Computed values

formula, case, theory, result
second transition state in the aqueous oxidation of the Si-Ge bond of Si(OH)3-GeH3 (a cluster model of SiGe) by H2O2 with NH3, "3 further explicit waters, etchant at 1 mol/L, its parts already together, multistep oxidation; at this point: Ge-O forms, Si-Ge breaks, O-O breaks and H transfer", B3LYP-D4/C-PCM, Si-Ge distance (bond to the leaving group) 2.582 Å; magnitude of the imaginary frequency 421 cm-1
the third transition state in the aqueous cleavage of the Si-Ge bond of Si(GeH3)(OH)2-GeH3 (a cluster model of SiGe) by HF2⁻, "2 further explicit waters, etchant at 1 mol/L, associative path; at this point: 3 H transfers", B3LYP-D4/C-PCM, Si-Ge distance (bond to the leaving group) 4.118 Å; magnitude of the imaginary frequency 1306 cm-1
second intermediate (Int2) in aqueous HF/H₃O⁺ cleavage of the Si-Ge bond in the SiH₂(GeH₃)-GeH₃ SiGe cluster model, "3 further explicit waters, etchant at 1 mol/L, its parts already together, associative path; at this point: with the bond broken and a new group on the center", B3LYP-D4/C-PCM, Si-Ge distance (bond to the leaving group) 3.448 Å; Si-F distance (new bond) 1.689 Å; angle between the new bond and the bond to the leaving group 158 degrees
the second transition state in the aqueous cleavage of the Si-Ge bond of SiH(GeH3)(OH)-GeH3 (a cluster model of SiGe) by OH⁻ with N(CH3)4⁺, "3 further explicit waters, etchant at 1 mol/L, its parts already together, associative path; at this point: Si-Ge breaks", B3LYP-D4/C-PCM, Si-Ge distance (bond to the leaving group) 3.044 Å; magnitude of the imaginary frequency 49 cm-1
transition state of the first step in aqueous-phase Si-Ge cleavage of the SiGe model compound SiH(GeH₃)(OH)-GeH₃ by HF plus H₃O⁺, "3 further explicit waters, etchant at 1 mol/L, its parts already together, associative path; at this point: Si-F forms and 2 H transfers", B3LYP-D4/C-PCM, Si-Ge distance (bond to the leaving group) 2.391 Å; magnitude of the imaginary frequency 169 cm-1; Si-F distance (forming bond) 2.314 Å; angle between the forming bond and the bond to the leaving group 82 degrees
transition state in the aqueous oxidation of the Si-Ge bond of SiH2(GeH3)-GeH3 (a cluster model of SiGe) by H2O2, "4 further explicit waters, etchant at 1 mol/L, one-step oxidation; at this point: Si-O forms, Ge-O forms, Si-Ge breaks, O-O breaks and 4 H transfers", B3LYP-D4/C-PCM, Si-Ge distance (bond to the leaving group) 2.541 Å; magnitude of the imaginary frequency 504 cm-1; Si-O distance (forming bond) 1.799 Å; angle between the forming bond and the bond to the leaving group 72 degrees
the first transition state in the aqueous oxidation of the Si-Ge bond of SiH(OH)2-GeH3 (a cluster model of SiGe) by H2O2 with NH3, "3 further explicit waters, etchant at 1 mol/L, its parts already together, multistep oxidation; at this point: Si-O forms and H transfer", B3LYP-D4/C-PCM, Si-Ge distance (bond to the leaving group) 2.395 Å; magnitude of the imaginary frequency 439 cm-1; Si-O distance (forming bond) 2.184 Å; angle between the forming bond and the bond to the leaving group 80 degrees
second activated complex formed as water breaks the Si–Ge bond of SiH₂(GeH₃)-GeH₃ (a cluster mimicking SiGe) in an aqueous medium, "6 further explicit waters, in pure water, associative path; at this point: Si-Ge breaks", B3LYP-D4/C-PCM, Si-Ge distance (bond to the leaving group) 3.146 Å; magnitude of the imaginary frequency 44 cm-1
first intermediate in the aqueous oxidation of the Si-Ge bond of SiH(OH)2-GeH3 (a cluster model of SiGe) by H2O2 with HCl, "3 further explicit waters, etchant at 1 mol/L, its parts already together, multistep oxidation; at this point: adduct", B3LYP-D4/C-PCM, Si-Ge distance (bond to the leaving group) 2.400 Å
water-solvated SiF₃-Ge(GeH₃)₃, "starting structure, before any attack on the bond at the dash", B3LYP-D4/C-PCM, Si-Ge distance (bond to the leaving group) 2.363 Å